HSE06 (partly with r2SCAN force constants) + T-matrix and Boltzmann transport gives As on N's site in BN [F-43m] (neutral) (remark: the same calculation in r2SCAN missed its lab check) a critical defect density nc for a 10% loss of lattice thermal conductivity (LTC) at room temperature of 2.7e+18 cm^-3 and a critical defect density nc for a 50% loss of lattice thermal conductivity (LTC) at room temperature of 5.5e+19 cm^-3. r2SCAN gives a single Sc atom inserted into an amorphous SiCN:H network with 39 at.% H (q = +1, cell-to-cell mean) (remark: the glass is a bond-switching model; an electronic state is unsure) a Q_Bader(Sc) at the saddle point of the migration path of 1.48 e, a total spin moment at the transition state (TS) of the hop of 0.5 μB, a nearest-neighbor distance of Sc at the transition state of migration of 1.89 Å and a strain energy of the glass at the transition state of migration of 3.67 eV. r2SCAN+rVV10 predicts that the reaction SiH4(g) + NH2* → NH(SiH3)* + H2(g) (exchange with a surface group; the two bonds swap partners) at a surface Ga atom on H-terminated GaN(0001) apart from the reaction site (fractional H surface coverage 0.75, Ga-H at a neighbouring site, slab supercell with 1.05 nm² surface area per side) (remark: not checked against measurements; the surface rearranged as it relaxed) has a reactant adsorption energy (negative if bound) of -0.59 eV, a net reaction energy including product desorption, from separated reactants to separated products of -0.59 eV, a reaction energy to the adsorbed product state, referenced to the separated reactants, before desorption of -0.83 eV and a desorption energy of the volatile product of 0.24 eV. transition-state theory on rev-vdW-DF2//r2SCAN+rVV10 gives the reaction HfCp2Cl2 → Hf(C5H5)2Cl* + Cl* (HfCp2Cl2 = dichlorobis(cyclopentadienyl)hafnium) at a full inhibitor layer of acetic acid (bound by AcOH → C2H3O2* + ½ H2; 7.6 per nm²) on bare Ru(0001) slab (cell footprint 1.57 nm², gas pressure set to 10 Pa) (remark: not checked against measurements; a surface atom is drawn up, over an unknown barrier; an inhibitor lifts off the surface, over an unknown barrier; from a constrained structure, not a true saddle; includes a rearrangement of the surface; the inhibitors move aside, over an unknown barrier; with estimated vibrations) a log10(k/s⁻¹) from the adsorbed state at 250 °C of -27.6. a collision-limit estimate on PBE0-D3(BJ) predicts that the gas-phase reaction ScEtCl2 → ScCl2 + Et (remark: not checked against measurements) has an upper-limit estimate of log10(k∞ / s⁻¹) at T = 200 °C of -10.7, an upper-limit estimate of log10(k∞ / s⁻¹) at T = 300 °C of -5.5 and an upper-limit estimate of log10(k∞ / s⁻¹) at T = 400 °C of -1.9. r2SCAN+rVV10 gives a free-standing (100) slab of monoclinic (P21/c) HfO2 with 6 cation layers (each surface carrying 3 added H2O per 27 Å²) (remark: not checked against measurements) a surface stress f along the 5.18 Å cell axis (f > 0 for tension) of -0.95 N/m, an in-plane surface stress normal to the 5.18 Å lattice vector (positive = tensile) of 0.64 N/m and an absolute value of the shear surface stress τxy with x parallel to the 5.18 Å lattice vector of 0.07 N/m. HSE06 ΔSCF gives a Si atom (bonded to 1 O at 1.64 Å and 3 C at 1.85 to 1.91 Å; 1.8 Å from the defect's centre; 0.1 Å into the 4H-SiC from the interface) at a C dangling bond (backed by three Si) (charge 0; spin moment 1 μB; 0.4 Å into the 4H-SiC from the interface) in a stack of SiO2 on (1-100) 4H-SiC (remark: atoms' shifts narrowly missed their lab check; one small model of the interface; the mean of any spin-split line; the frozen core made Si's shifts 12% too large in test molecules) a Si 2p binding energy shift with respect to the average in the interior of defect-free 4H-SiC of 0.73 eV. RPBE-D3//r2SCAN+rVV10 gives N2O adsorbed on the fluorinated α-Al2O3(0001) surface with a bridging F density of 15.3 nm⁻² (molecular adsorption, coverage 0.73 nm⁻²) (remark: not checked against measurements) an energy of adsorption, negative when adsorption is favorable of -0.16 eV. transition-state theory on rev-vdW-DF2//r2SCAN+rVV10 gives the reaction O-H* + Hf(OtBu)4 → O-Hf(OtBu)3* + tBuOH (Hf(OtBu)4 = tetrakis(tert-butoxo)hafnium) at a full inhibitor layer of butylphosphonic acid (bound by BuPO3H2 + OH* → PC4H10O3* + H2O; 3.4 per nm²), less one molecule per cell, on amorphous SiO2 with 4.1 OH per nm² (1.45 nm² cell, gas at 10 Pa) (remark: not checked against measurements; from a constrained structure, not a true saddle; one patch of a glass that a learned potential made; the slab has a lower form; with estimated vibrations) a log10(k/s⁻¹) from the adsorbed state at 250 °C of -6.7. B2GP-PLYP-D3(BJ)//ωB97X-D3(BJ) predicts that gaseous Si2 (name: disilicon) (remark: the singlet is spin-contaminated, so the true gap is probably about twice this) has a singlet–triplet splitting ΔEST (singlet minus triplet, no ZPE) of 0.18 eV. r2SCAN ΔSCF predicts that a Zn atom (neighbours O at 1.98, 2.05, 2.08 and 2.09 Å; H at 1.75 Å; nearest metal Ga at 3.03 Å; 1.75 Å from the defect) at interstitial H (charge -1; as H on metal; nearest metals Zn at 1.8 Å, In at 1.9 Å, Ga at 2.6 Å, Zn at 2.7 Å and Ga at 3.4 Å) in amorphous InGaZnO4 of low density (5.53 g/cm³) (remark: not checked against measurements; a learned potential made the glass; usually not the lowest form at this charge; without the cell's charged background, about 0.2 eV higher per unit of positive charge) has a ΔEB(Zn 2p) with respect to the pristine-film Zn average of 0.12 eV. rev-vdW-DF2 gives the reaction CHCHCHCHCHC* → CCHCHCHCHC* + H* on Rh(111) (remark: this method missed its lab check) an ETS − EIS, with the adsorbed reactant as initial state of 0.36 eV. transition-state theory with Eckart tunneling on CCSD(T)//ωB97X-D3(BJ) predicts that gas-phase abstraction from RhCl(CO)2 by SiH3 to form Rh(CO)2 and SiH3Cl (remark: not checked against measurements; in ωB97M-V at 300 °C it's limited by collisions, so only an upper bound; overstated, as the saddle lies below the reactants; its basis overbinds saddles with such heavy atoms, so the barrier is probably too low) has a common logarithm of the high-pressure limiting rate coefficient in cm³ molecule⁻¹ s⁻¹ at 100 °C of -9.4, a common logarithm of the high-pressure limiting rate coefficient in cm³ molecule⁻¹ s⁻¹ at 200 °C of -9.3, a common logarithm of the high-pressure limiting rate coefficient in cm³ molecule⁻¹ s⁻¹ at 300 °C of -9.3 and a common logarithm of the high-pressure limiting rate coefficient in cm³ molecule⁻¹ s⁻¹ at 400 °C of -9.2. transition-state theory on CCSD(T)//PBE0-D3(BJ) gives the gas-phase reaction NbBr5 + H2O → NbBr4(OH) + HBr (remark: not checked against measurements; the barrier from the reactants' complex may be much higher) a log10 k_eff (s⁻¹) per molecule at 100 Pa co-reactant pressure and 200 °C of 0.2, a log10 k_eff (s⁻¹) per molecule at 100 Pa co-reactant pressure and 300 °C of 0.6 and a log10 k_eff (s⁻¹) per molecule at 100 Pa co-reactant pressure and 400 °C of 0.9. HSE06 on r2SCAN geometries predicts that Ge (Fd-3m) doped with 1.56 at.% substitutional Si (6.8×10²⁰ cm⁻³) (periodic dopants in charge state q = 0, undoped lattice parameters from r2SCAN, w/o SOC, CB edge taken as Ec(L)) (remark: not checked against measurements; the band edge that is followed isn't the host's outermost in this method) has a computed undoped host band gap of 0.734 eV. PBEsol on rescaled r2SCAN geometries predicts that a freestanding 2.98 nm (0001) film of WC [P-6m2] (21 atomic layers, symmetric W termination) (remark: this method missed its lab check on elements' work functions) has a work function Φ of 5.03 eV. ωB97M-V//r2SCAN+rVV10 predicts that a full inhibitor layer of butanethiol (bound by BuSH + Cl* → C4H9S* + HCl) on Cl/Si(100)-(2×1) at one Cl per dimer atom (6.8 molecules per nm² in a 1.18 nm² surface cell) (remark: r2SCAN+rVV10 missed its lab check on layers' densities and losses; the full layer is unfavourable at 200 °C and 100 Pa; this layer may not form) has a reaction energy per molecule, averaged over the layer of 0.09 eV and a ΔE for re-adding the most weakly bound molecule to the layer of -0.07 eV. rev-vdW-DF2 predicts that Ta2N [P-31m] (remark: not checked against measurements) has a harmonic formation enthalpy at 298 K relative to solid Ta and gaseous N2 at 1 bar of -1.010 eV atom⁻¹. r2SCAN+rVV10 on rescaled rev-vdW-DF2 geometries gives Ru in place of one Si atom 3.0 Å below the Co/Si-terminated CoSi(100) surface (remark: the same calculation in rev-vdW-DF2 missed its lab check on pure metals; the slab may have a lower magnetic state) an impurity segregation energy, E(this site) − E(same site type 4.4 Å deep) of -0.09 eV. harmonic transition-state theory on rev-vdW-DF2 predicts that POF3(ads) → PF3(ads) + O(ads) on the Mo(110) surface (remark: this method missed its lab check on barriers) has a log10 of the forward rate constant in s⁻¹ at 200 °C of 12.1, a log10 of the forward rate constant in s⁻¹ at 300 °C of 12.2, a log10 of the forward rate constant in s⁻¹ at 400 °C of 12.2, a log10 kb (s⁻¹ per site, unit coverages) at 300 °C of 0.7 and a log10 γ at 300 °C, γ = reaction probability per gas-surface collision of 0.0. HSE06 predicts that V_N near the interface of coherently strained Al0.25Ga0.75N on GaN(0001) (1.6 Å into the Al0.25Ga0.75N from interface 2, the N face, (000-1), of GaN against Al0.25Ga0.75N, at a site bonded to 1 Al + 3 Ga) (remark: one site in one model; one charge is only metastable; this method missed its lab check) has a vertical CTL from q = 0 to q = -1 with respect to the GaN VBM of 3.89 eV, an E_relax after vertical transition (0 → -1) of 0.61 eV, a vertical CTL from q = -1 to q = 0 with respect to the GaN VBM of 2.50 eV, an E_relax after vertical transition (-1 → 0) of 0.78 eV and a configuration coordinate displacement ΔQ for the 0/-1 transition of 2.8 amu^½ Å. rev-vdW-DF2 predicts that an adlayer of atomic Si on Si-terminated PtSi(011) (axes b < a < c) (1.58 nm² surface supercell) (remark: not checked against measurements; at best metastable in rev-vdW-DF2; lies above a mixture of thinner and denser layers in rev-vdW-DF2) has a mean reaction energy per adsorbate for forming the adlayer from SiH4(g) and H2(g), at 15.2 nm⁻² of -0.09 eV. r2SCAN-D4//ωB97X-D3(BJ) gives the NH2⁺ + AlF + 2e⁻ fragmentation channel of gas-phase AlF(NH2) under electron impact (remark: not checked against measurements) a 0 K thermochemical threshold energy of 13.61 eV. HSE06 gives self-trapped holes (a peroxide at charge +2) in amorphous In-Ga-Zn oxide (In:Ga:Zn = 4:1:1) (on atoms within a few Å of an O site at the top of the valence band, originally bonded to Zn at 2.01 Å, Zn at 2.02 Å, In at 2.13 Å, In at 2.27 Å, Fermi level at the conduction band minimum, against the perfect film) (remark: a learned potential made the glass; not checked against measurements, and a related check on crystals missed; a single hole may be bound too weakly; one site in one model) a formation energy of the defect in the +1 charge state of 1.60 eV. B2GP-PLYP-D3(BJ)//ωB97X-D3(BJ) gives gaseous Mo(NMe2)3 (name: tris(dimethylamido)molybdenum) an electronic energy of the S = 1/2 state relative to the S = 3/2 state of 0.42 eV. PBEsol on HSE06 geometries predicts that a nearest-neighbor H_i–N_O pair in monoclinic ZrO2 (charge -1, spin 1/2, on the O site with 3 Zr at a mean 2.09 Å, about C1 symmetry, nucleus: Zr with 7 O at 2.09 to 2.27 Å, 3.3 Å from the atom with the most spin) (remark: not checked against measurements; this charge is never the stable one) has a quadrupole interaction constant eQV_zz/h for zirconium-91 of -15.9 MHz. PBEsol on r2SCAN geometries gives slip by 1/2[1-10] on (111) in GaSb [F-43m] (in the shuffle set) (remark: not checked against measurements) an unstable stacking energy, atoms relaxed laterally as well as along the fault normal of 782 mJ/m². r2SCAN-D4/SMD//B3LYP-D4 predicts that aqueous Si-O bond rupture in the SiF3-OSi(NH2)3 cluster model of Si oxynitride with HF and H3O⁺ as co-reactants (associative reaction path, 1 M etchant as a preformed complex, 3 added explicit waters) (remark: this method missed its lab check) has a complexation free energy at 25 °C (reactant complex minus separated reactants) of -20.1 kJ/mol, a Gibbs free energy difference ΔG at 25 °C of transition state 1 (Si-F formation accompanied by H transfer) with respect to the sum of the isolated reactants of -17.9 kJ/mol, a ΔG of the first intermediate (adduct) vs. separated reactants at 25 °C of -63.7 kJ/mol, a Gibbs energy at 25 °C of the second transition state, where the silicon–oxygen bond forms, referenced to infinitely separated reactants of -39.1 kJ/mol, a ΔG(separated reactants → adduct Int2) at 25 °C of -72.4 kJ/mol and a ΔG(INT3, adduct) vs. separated reactants at 25 °C of -47.0 kJ/mol. r2SCAN-D4//ωB97X-D3(BJ) predicts that the reactant complex of the gas-phase abstraction Ti(N(CH3)2)4 + OH → Ti(CH3NCH2)(N(CH3)2)3 + H2O (S = 1/2) (remark: not checked against measurements) has an enthalpy at 298 K with respect to the infinitely separated reactants of -219.3 kJ/mol. PBE0-D3(BJ)//ωB97X-D3(BJ) gives the Y⁺ + Br + 2e⁻ channel of gas-phase YBr electron ionization (remark: not checked against measurements; includes a large, rough spin-orbit shift; a ground state's spin is unsure) a 0 K thermochemical threshold energy of 10.70 eV. optB88-vdW//rev-vdW-DF2 gives CHCF(ads) → CCF(ads) + H(ads) on the Ir(111) surface (remark: the same calculation in rev-vdW-DF2 missed its lab check) an ETS − EIS, with the adsorbed reactant as initial state of 1.57 eV and a transition-state energy referenced to the vapor-phase reactant of -2.02 eV. r2SCAN+rVV10//rev-vdW-DF2 predicts that detachment of the C(CHCH3)CHCHCHCH ring from Ni(cyclo[C(CHCH3)CHCHCHCH])* on Ni(111), with both the ring and Ni remaining adsorbed (remark: the same calculation in rev-vdW-DF2 missed its lab check) has an ETS − EIS, with the adsorbed reactant as initial state of 0.29 eV.